First-principles data

## a-HfO2 on a-SiO2, interstitial O (charge -2; 2.8 Å into the amorphous HfO2 from the interface; nearest its centre are O at 0.0 Å, Hf at 2.0 Å and Hf at 2.3 Å) in a stack
PBEsol on HSE06 geometries results
remark: atoms' shifts narrowly missed their lab check; one small model of the interface; includes a wider rearrangement of the stack; atoms move off their sites
defect-induced O 1s XPS binding energy shift in the initial-state approximation for an atom located 3.3 Å from the center of the defect, ranked 2nd of the 3 types there in descending order of value: -0.58 eV
initial-state ΔBE(O 1s) due to the defect (single atom, highest ΔBE of 3 site types 3.3 Å from defect center): -0.34 eV
O 1s ΔBE due to the defect (initial state, single atom, r = 3.6 Å from the defect centre): -0.54 eV

## C [Fd-3m], Ge on C's site next to interstitial C, charge +1, spin 1/2, about C1 symmetry, nucleus: C with 4 C at 1.52 to 1.56 Å, 2.28 Å from the atom with the most spin
DD-PBE0 on HSE06 geometries results
carbon-13 contact hyperfine coupling: 22.3 MHz
dipolar part of the ¹³C hyperfine interaction, (A∥ − A_iso)/2: 2.53 MHz
spin density integrated over the atom's Voronoi cell: 0.018 electrons

## the reaction HCOOH* → CHOH* + O* on Mo(110) precovered with 2.9 (CH3)3CN per nm², 1.75 nm² cell
RPBE//rev-vdW-DF2 results
remark: any barrier to entering the layer is left out
apparent activation energy relative to the gas-phase reactant: 0.48 eV

## aminated monoclinic HfO2(001) slab with 3.8 NH2 and 3.8 OH per nm², both in bridge sites, surface Hf atom (bonded to 6 O and N, and to F of the adsorbate; 1.6 Å below the adsorbate-free surface's top heavy atom) beside intact adsorbed MoF6, coverage 0.95 per nm²
r²SCAN ΔSCF on r²SCAN+rVV10 geometries results
remark: its lab check passed, but had no case like this; the surface is metastable, as it has a lower form; its calibration, in a metal, may not carry over; at best metastable, as a reacted form is lower; less sure for a transition metal in a compound
Hf 4f7/2 binding energy (referenced to the vacuum level of the adsorbate-free surface, calibrated to one measured line): 21.21 eV

## α-Al2O3, germanium substituting for aluminum neighboring an aluminum vacancy, in its lowest form at each charge
r2SCAN meta-GGA results
remark: the spin is unsure; not checked against measurements
relaxation volume in charge state 0: 3.3 Å³

## HfS2 (P-3m1) with P on 1.04% of the S sites (3.1×10²⁰ cm⁻³), bulk layered crystal, periodic array of neutral dopants, at the undoped r2SCAN+rVV10 lattice, no spin-orbit coupling
r²SCAN on r²SCAN+rVV10 geometries results
remark: not checked against measurements
calculated ε̄_p(min) − EV of the in-gap P p level, minority spin: 0.50 eV
calculated onset of the minority-spin P p-derived gap state above the VBM: 0.47 eV
calculated top of the spin-minority P p states within the gap relative to the valence band maximum: 0.53 eV
filling of the minority-spin phosphorus p level in the gap: 0.0 %
localisation on P of the minority-spin P p defect level in the gap: 32 %

## HCOOH(ad) → CHOH(ad) + O(ad) on Cp/Ru(10-15) (Cp precoverage 1.8 × 10¹⁴ cm⁻²), 1.69 nm² cell
rev-vdW-DF2 results
O–C distance in the transition state, breaking bond: 1.91 Å
TS imaginary mode frequency with a frozen slab (absolute value): 299 cm⁻¹
Q_ads^TS (Bader, net): -0.74 e
change in forward activation energy on including zero-point energy: -0.04 eV

## the reaction Al(Cp)* → Al* + (Cp)* on Al-terminated D023-ZrAl3(110)
optB88-vdW//rev-vdW-DF2 results
remark: the same calculation in rev-vdW-DF2 missed its lab check
activation energy from the adsorbed reactant: 0.59 eV
apparent activation energy relative to the gas-phase reactant: -1.11 eV

## hydrogen interstitial defect in a-In-La-O, In/La = 5/1, mean over sites
r2SCAN meta-GGA results
remark: a learned potential made the glass; not checked against measurements; some of its traps are shallow in r2SCAN, and may ionise in a larger cell
energy difference at charge -1 (hydroxyl next to two trapped electrons minus hydride): -0.55 eV

## gaseous CoCp(py), name: (cyclopentadienyl)(pyridine)cobalt
ωB97M-V without VV10//ωB97X-D3(BJ) results
remark: not checked against measurements
isotropic static electronic polarizability: 23.0 Å³

## the reaction SiBrCH3* → CH3* + SiBr* on W(110)
optB88-vdW//rev-vdW-DF2 results
remark: the same calculation in rev-vdW-DF2 missed its lab check; the path may rise further; only an estimate, as no saddle converged
activation energy from the adsorbed reactant: 0.19 eV

## Cl_O defect in a-In-Zn-O (In/Zn = 1/1), mean over sites
DD-PBE0 results
remark: a learned potential made the glass; not checked against measurements; the sites that gave a value needn't be typical; some of the neutral vacancies are shallow in r2SCAN, and may ionise in a larger cell
Fermi level, counted upwards from the conduction band minimum, at which the ion takes two electrons and parts into a neutral O vacancy and a distant ion (charge +1): 0.46 eV

## gas-phase protolysis Ni(acac)2 + HN(CH3)2 → Ni(N(CH3)2)(acac) + Hacac, Hacac: acetylacetone (enol), acac: acetylacetonate
ωB97M-V//ωB97X-D3(BJ) results
remark: this method missed its lab check on transition metals' reaction enthalpies; a ground state's spin is unsure
enthalpy change from reactants to products at 298 K: 116.8 kJ mol⁻¹
ΔG of reaction at 100 °C and 1 bar: 110.6 kJ mol⁻¹
ΔG of reaction at 200 °C and 1 bar: 108.8 kJ mol⁻¹
ΔG of reaction at 300 °C and 1 bar: 106.8 kJ mol⁻¹
ΔG of reaction at 400 °C and 1 bar: 104.9 kJ mol⁻¹

## CH2N on the Al/Cu-terminated (101) facet of the θ phase of CuAl2
optB88-vdW//rev-vdW-DF2 results
remark: the same calculation in rev-vdW-DF2 missed its lab check
E_form (ref. CH4(g), NH3(g), H2(g)): 0.88 eV

## clean InP(110), surface In atom (bonded to 3 P, and to N of the adsorbate; 0.4 Å below the adsorbate-free surface's top heavy atom; one of 2 alike) beside intact adsorbed Hf(NMe2)4, coverage 0.68 per nm²
HSE06 ΔSCF on r²SCAN+rVV10 geometries results
remark: its lab check passed, but had no case like this; its calibration, in a metal, may not carry over
In 3d5/2 binding energy (referenced to the vacuum level of the adsorbate-free surface, calibrated to one measured line): 449.13 eV

## amorphous SiO2 surface model (OH coverage = 4.1 nm⁻²), band of the torsion of OH bonded to Si (the lower in wavenumber of 2 such; one mode per cell) at the reacting site after the step O-H* + SiMe3(OEt) → O-SiMe2(OEt)* + CH4, 1.5 nm² cell
DFT (PBEsol) results
remark: not checked against measurements; one small patch, and a learned potential made the glass; the product may have lower forms; rough, from few k-points
IIR per cell (in-plane, x + y): 56 km/mol

## a-In–Ga–Zn–O with cation ratio In:Ga:Zn = 3:1:1, In atom (bonded to 6 O; 3.97 Å from the defect) at interstitial H (charge -1; as H on metal; nearest metals Ga at 1.8 Å, In at 1.9 Å, Zn at 3.0 Å, In at 3.4 Å and In at 3.4 Å)
HSE06 on r²SCAN geometries results
remark: such values missed their lab check, which had only other elements; a learned potential made the glass; usually not the lowest form at this charge
¹¹⁵In nuclear quadrupole coupling constant (C_Q): 124 MHz

## dangling bond of Ge3≡Ge• type near the Ge(001)/HfO2 interface, 0.7 Å into the Ge from interface 2, the lower (001) face of Ge against HfO2, total charge 0, reaction: Ge-H + H′2 → Ge-H′ + HH′
RPBE results
remark: one path at one site in one model; an end point may not be fully relaxed; not checked against measurements
E_final − [E(isolated neutral passivated site) + E(H2, gas)]: 0.34 eV

## transition state of the gas-phase protolysis WH2Cp2 + (CH3)2NNH2 → WH(CH3N(CH3)NH)Cp2 + H2, singlet path
ωB97X-D3(BJ) results
length of the forming H–H bond: 1.54 Å
Mayer bond order of the forming H-H bond: 0.24

## an O vacancy with added H and F near the interface of amorphous Al2O3 on amorphous InGaZnO4, 5.1 Å into the amorphous Al2O3 from interface 1
HSE06 hybrid DFT results
remark: one site in one model
net spin moment, q = +1: 1 Bohr magnetons
Hirshfeld spin on the main spin-bearing atom, H, q = +1: 0.43 Bohr magnetons

## outward diffusion of P at the Si/Ti-terminated TiSi(210) surface, axes b < c < a, 1.0 P atoms/nm², from its most stable site 2.15 to 4.3 Å deep to that up to 2.15 Å deep
RPBE on rescaled rev-vdW-DF2 geometries results
remark: not checked against measurements; metastable, as a structure with a displaced host atom lies over 1 eV lower; the saddle leads to a state with a displaced host atom; not the effective barrier, as the route passes a lower minimum that would trap the atom
saddle-point energy relative to the initial site, ZPE not included: 0.77 eV

## InAl3As4 [P-43m], interstitial B, an ordered alloy
DD-RSH-CAM results
remark: a charge may not be stable; a lower state may be missing; a further charge may be stable; this method missed its lab check
highest stable defect charge state: 3 e

## bilayer of MoSiGeN4 (N-Ge-N-Mo-N-Si-N from the bottom) on WSi2N4 in AbBcBbA CbBaBbC stacking, sites lettered from the bottom, anions in capitals, strained to a common lattice
optB86b-vdW results
remark: not checked against measurements
energy relative to AbBcBbA BaAcAaB stacking: 35.26 meV per unit cell
van der Waals gap (distance between facing atomic planes): 3.039 Å
electrostatic potential step Δφ across the slab (vacuum above minus below): 540.6 mV
rigid-layer shear (C) mode frequency: 9.3 cm⁻¹
layer-breathing phonon frequency with the layers treated as rigid: 26.9 cm⁻¹

## 1T-HfS2 [P-3m1], interstitial Pd
r²SCAN+rVV10 results
remark: this charge state isn't settled
minimum Pd–S interatomic distance in charge state +2: 2.53 Å